{"compound": "initially bare α-Al2O3(0001), then modified (added HCl: 0.7 per nm²)", "system": "recoil ejection of Cl from the surface, kick along the outward normal to the Cl atom, which has 1 Cl-Al bond to the surface and is outermost, 1.37 nm² cell at 0 K, one trajectory after a recoil of 6.718 eV", "method": "r²SCAN molecular dynamics", "force pulling the Cl atom back toward the surface at 8.79 fs [eV/Å]": 2.67, "force pulling the Cl atom back toward the surface at 19.29 fs [eV/Å]": 2.31, "force pulling the Cl atom back toward the surface at 29.79 fs [eV/Å]": 1.76, "force pulling the Cl atom back toward the surface at 41.79 fs [eV/Å]": 1.27, "force pulling the Cl atom back toward the surface at 55.29 fs [eV/Å]": 0.84}
{"compound": "bare HfN(100)", "system": "removal of one surface atom as Hf(g), 0.81 nm² cell", "method": "RPBE//r²SCAN+rVV10", "remark": "not checked against measurements; an upper bound", "removal energy at the easiest site found, with any ligands taken from the surface [eV]": 7.59}
{"compound": "diffusion of the interstitial O along the coincidence interface of Si-terminated CoSi2(111) with β-Si3N4(0001)", "system": "matched at 4:1 surface cells, rotated by 0°, Si3N4 strained by -1.2% and -1.2%", "method": "DFT-PBEsol", "remark": "the same calculation in r2SCAN missed its lab check; an idealized interface; depends on the coverage, as the cell is narrow", "point-defect segregation energy from bulk CoSi2 (negative if exothermic) [eV]": -2.16}
{"compound": "baddeleyite-type HfO2", "system": "W_Hf–O_i pair, charge -1, spin 1/2, about C1 symmetry, nucleus: O with 1 W at 2.05 Å, 2 Hf at 2.06 to 2.09 Å and 1 O at 2.33 Å, 2.05 Å from the atom with the most spin", "method": "r²SCAN on HSE06 geometries", "local spin population from Voronoi analysis [electrons]": 0.019}
{"compound": "one N atom on a free-standing trigonal prismatic (1H) WS2 monolayer with one top-plane S atom removed", "system": "at the transition state for passing through", "method": "rev-vdW-DF2 on r²SCAN+rVV10 geometries", "remark": "a lower path may be missing", "total spin magnetic moment [μB]": 1}
{"compound": "Si-I", "system": "Al_Si–Ga_Si pair, net spin 1 μB at charge -1 and 0 μB at charge -2", "method": "HISS", "remark": "the pair isn't bound at some charges; from an extrapolated curve; such barriers missed their lab check, and real ones can be far lower", "classical hole trapping barrier from configuration-coordinate potential energy curves, defect charge -2 before capture [eV]": 1.92}
{"compound": "the reaction SiH2Cl2* → SiHCl2* + H* on Si-terminated tetragonal WSi2(112) precovered with 14.5 O per nm²", "system": "1.24 nm² cell", "method": "optB88-vdW//rev-vdW-DF2", "remark": "not checked against measurements; the surface itself rearranges; it may split as it lands; the layer rearranges into a higher form than its reference, and a lower one may exist; an adsorbed state may be short-lived; the layer rearranges into a lower form than its reference; the layer has a lower arrangement that the search missed; may include a further rebuilding of the surface", "reaction energy for separately adsorbed reactants and products [eV]": 0.69}
{"compound": "amorphous In-Ga-O with In:Ga = 1:5", "system": "Ga atom (bonded to 4 O; 3.01 Å from the defect) at an O vacancy holding one H (charge -1; as H on metal; the missing O was bonded to 1 In and 2 Ga; nearest metals Ga at 1.6 Å, Ga at 2.0 Å, In at 2.2 Å, Ga at 3.3 Å and Ga at 3.3 Å)", "method": "DFT-r2SCAN", "remark": "such values missed their lab check; a learned potential made the glass; metals trap two of the electrons, and in HSE06 such forms are almost never as stable as charge +1", "⁷¹Ga quadrupolar coupling constant C_Q [MHz]": 24.0, "η (EFG)": 0.79}
{"compound": "AlN", "space_group": "P63mc, hexagonal", "system": "As replacing N at a screw-type threading dislocation with a c-type Burgers vector, Burgers vector [0001], line along [0001], lowest core structure found, one defect per 10.0 Å of line", "method": "dielectric-dependent r²SCAN hybrid on r²SCAN geometries", "remark": "the same calculation in r2SCAN missed its lab check in Si; the core shifts or is rebuilt, so it depends on the defects' spacing", "defect–dislocation interaction energy at defect charge q = 0, with attraction counted as positive [eV]": 5.34}
{"compound": "α-cristobalite SiO2(101) with 4.9 single silanols per nm²", "system": "band of the umbrella of CH3 bonded to Si (3 modes per cell) at the reacting site before the step O-SiMe3* + Al2Me6 → O-Al2Me5* + SiMe4 (earlier: SiMe3(NMe2) binds at O-H and loses NMe2 as HNMe2), 1.6 nm² cell", "method": "rev-vdW-DF2", "remark": "such values missed their lab check in r2SCAN+rVV10", "intensity-weighted centroid of the harmonic frequencies [cm⁻¹]": 1243}
{"compound": "diamond (C)", "system": "point defect Ru_C, charge +1, spin 1/2, about D2d symmetry, nucleus: C with 4 C at 1.54 to 1.56 Å, 2.97 Å from the atom with the most spin, mean of 4 alike", "method": "r²SCAN on HSE06 geometries", "remark": "not a gapped ground state in this method", "local spin population from Voronoi analysis [electrons]": 0.002}
{"compound": "HI adsorbed on Si-terminated NbSi2(10-12) precovered with 5.2 I per nm²", "system": "1.53 nm² cell", "method": "r²SCAN+rVV10//rev-vdW-DF2", "remark": "the same calculation in rev-vdW-DF2 missed its lab check on clean surfaces", "binding energy to the surface (negative if bound) [eV]": -0.55, "E_ads − E_ads(clean surface), positive if weaker [eV]": -0.16}